Simulation summary

According to DFT (PBEsol), YRh$_{2}$NiB (P4/mmm) has a bulk modulus K of 191 GPa. At the DFT (PBEsol) level, SrAgO$_{2}$ (Cmmm) shows a bulk modulus K of 95 GPa. According to PET-OMat-S+D3(BJ) (machine-learned potential), Cs$_{3}$KAu$_{2}$P$_{2}$ (Pm) has a bulk modulus K of 19 GPa. At the DFT (PBEsol) level, AgCaScF$_{6}$ (P3) shows a bulk modulus K of 103 GPa. According to PET-OMAD-S (machine-learned potential), LaRu (Pm-3m) has a bulk modulus K of 100 GPa. According to PET-OMat-S+D3(BJ) (machine-learned potential), Mg$_{2}$HgZn$_{5}$Te$_{8}$ (P3m1) has a bulk modulus K of 43 GPa. At the HSE06+D3(BJ) level, SOCl$_{2}$ (P2$_{1}$/m) shows a bulk modulus K of 7 GPa. At the DFT (PBEsol) level, Cu$_{2}$Ga$_{2}$Se$_{3}$S (C2) shows a bulk modulus K of 75 GPa. According to PET-OMat-S (machine-learned potential), Pd2ZnAl (P4/mmm) has a bulk modulus K of 140 GPa. According to SevenNet-l3i5 (machine-learned potential), TaIrRhZn (I-4m2) has a bulk modulus K of 229 GPa. According to DFT (PBEsol), Gd2Co2Si3Ge3 (C2) has a bulk modulus K of 120 GPa. At the DFT (PBEsol) level, Ba$_{3}$PbTa$_{2}$O$_{9}$ (P-3m1) shows a bulk modulus K of 103 GPa. At the DFT (PBEsol) level, LiAcPH (P4/nmm) shows a bulk modulus K of 58 GPa. At the DFT (PBEsol) level, Be$_{3}$ZnCd$_{2}$S$_{4}$Se$_{2}$ (P1) shows a bulk modulus K of 76 GPa. According to PET-OMat-S (machine-learned potential), PbZn$_{3}$S$_{4}$ (P-43m) has a bulk modulus K of 55 GPa. According to MACE-MPA-0 (machine-learned potential), Hf$_{2}$ZrWN$_{4}$ (P3m1) has a bulk modulus K of 247 GPa. At the DFT (PBEsol) level, TiZnAl (P-6m2) shows a bulk modulus K of 119 GPa. At the PET-OMat-S (machine-learned potential) level, ordered In$_{0.2}$Ga$_{0.8}$P (Imm2) shows a bulk modulus K of 71 GPa. According to SevenNet-l3i5 (machine-learned potential), Li6OTe2 (P-3m1) has a bulk modulus K of 34 GPa. According to DFT (PBEsol), Ti2MoNi (P4/mmm) has a bulk modulus K of 175 GPa. According to DFT (PBEsol), NiRu$_{3}$Cu$_{8}$ (P-3m1) has a bulk modulus K of 212 GPa. According to MACE-MPA-0 (machine-learned potential), KRhTe$_{2}$ (P-3m1) has a bulk modulus K of 44 GPa. At the DFT (PBEsol) level, Cu$_{2}$ZnSnSe$_{4}$ (I-42m) shows a bulk modulus K of 66 GPa. At the DFT (PBEsol) level, CsKZn$_{2}$P$_{2}$ (P-3m1) shows a bulk modulus K of 40 GPa. At the PET-MAD-S 1.6 (machine-learned potential) level, ordered Ba$_{1.5}$Sr$_{1.5}$Zn (Immm) shows a bulk modulus K of 13 GPa. At the DFT (PBEsol) level, RbCu$_{2}$AgTeSe (Cm) shows a bulk modulus K of 16 GPa. According to DFT (PBEsol), Cd$_{2}$Zn$_{3}$S$_{2}$Se$_{3}$ (Imm2) has a bulk modulus K of 64 GPa. At the SevenNet-l3i5 (machine-learned potential) level, ordered Mg$_{0.2}$Hg$_{0.8}$O (I4/m) shows a bulk modulus K of 84 GPa. According to DFT (PBEsol), ordered InP$_{0.2}$As$_{0.8}$ (I-4) has a bulk modulus K of 58 GPa. According to DFT (r2SCAN), Au$_{5}$Pb (R32) has a bulk modulus K of 112 GPa. According to DFT (PBEsol), MgCu$_{2}$SnSSe$_{3}$ (Cm) has a bulk modulus K of 64 GPa. According to DFT (PBEsol), ordered NbAs$_{0.25}$P$_{0.75}$ (C2) has a bulk modulus K of 197 GPa.